First-principles data

At the DFT-LDA level, rhombohedral Tl3BiSe3 (R3m, rhombohedral) shows an electron effective mass of 0.33 m0. At the LDA (VWN) level, orthorhombic NaIn2I3 (Immm, orthorhombic) shows an electron effective mass of 0.37 m0. According to GGA-PBEsol, BaBi2Al2O7 (R32) has an electron effective mass of 0.86 m0. At the EV93 level, KAgHfF6 (P312) shows an electron effective mass of 0.72 m0. At the r2SCAN meta-GGA level, orthorhombic NbV2Mn3Al6 (Imm2, orthorhombic) shows an electron effective mass of 0.55 m0. At the GGA-PBEsol level, In2GaAl2P5 (I-4m2) (remark: doubtful) shows an electron effective mass of 0.26 m0. According to r2SCAN+D3(BJ)-ATM, B6NP5 (Pmm2) has an electron effective mass of 0.36 m0. According to r2SCAN meta-GGA, K2TeCl4 (I4/mmm) has an electron effective mass of 0.80 m0. According to WC, MgCd4SSe4 (Imm2) has an electron effective mass of 0.10 m0. At the HISS level, monoclinic Cd3ZnTe4 (Pm, monoclinic) shows an electron effective mass of 0.12 m0. At the DFT-LDA level, rhombohedral Ca4SeTe3 (R3m, rhombohedral) shows an electron effective mass of 0.30 m0. At the vdW-DF2 level, trigonal LuSnSbO6 (P312, trigonal) shows an electron effective mass of 0.30 m0. At the GGA-PBEsol level, Sr2HfS4 (I4/mmm) (remark: doubtful) shows an electron effective mass of 0.22 m0. At the r2SCAN+rVV10 level, monoclinic BeCd4Se2Te3 (Cm, monoclinic) shows an electron effective mass of 0.12 m0. At the r2SCAN meta-GGA level, trigonal MgTlAsCl6 (P312, trigonal) shows an electron effective mass of 1.55 m0. According to r2SCAN meta-GGA, orthorhombic BeMg4Se3Te2 (Imm2, orthorhombic) has an electron effective mass of 0.24 m0. At the HSE06 hybrid DFT level, monoclinic Rb2ThPbSeS3 (Pm, monoclinic) shows an electron effective mass of 0.72 m0. According to r2SCAN+D3(BJ), SiGeS2Se2 (P21) has an electron effective mass of 0.91 m0. At the r2SCAN meta-GGA level, orthorhombic Ga2TaAsO8 (Cmmm, orthorhombic) shows an electron effective mass of 0.60 m0. At the HSEsol level, tetragonal Na2TlPO4 (I-42m, tetragonal) shows an electron effective mass of 0.65 m0. At the r2SCAN meta-GGA level, rhombohedral Cd4HgSSe4 (R3m, rhombohedral) shows an electron effective mass of 0.06 m0. According to PBEsol+SOC, tetragonal CdMg3O4 (P-4m2, tetragonal) has an electron effective mass of 0.31 m0. At the r2SCAN meta-GGA level, NaInGeO4 (I-4) shows an electron effective mass of 0.41 m0. According to GGA-PBEsol, tetragonal AgTlTe (P4/nmm, tetragonal) has an electron effective mass of 0.14 m0. According to vdW-DF-C09, tetragonal Tl2TeCl2Br4 (I4/m, tetragonal) has an electron effective mass of 0.47 m0. According to LDA+U, hexagonal LuHBr2 (P63/mmc, hexagonal) (remark: doubtful) has an electron effective mass of 0.68 m0. At the HISS level, rhombohedral Cd3Hg2Se2Te3 (R3m, rhombohedral) shows an electron effective mass of 0.07 m0. At the r2SCAN meta-GGA level, tetragonal CsRb3Pd2H8 (P-4, tetragonal) shows an electron effective mass of 0.99 m0. According to TM, trigonal Cs2KAt3 (P-3m1, trigonal) has an electron effective mass of 0.29 m0. At the r2SCAN+SOC level, trigonal KAgPbF6 (P312, trigonal) shows an electron effective mass of 0.93 m0. According to HSE06 hybrid DFT, monoclinic Pt2Si2SO5 (Cm, monoclinic) has an electron effective mass of 0.94 m0. According to r2SCAN meta-GGA, orthorhombic Ga2B3P5 (Imm2, orthorhombic) has an electron effective mass of 0.31 m0.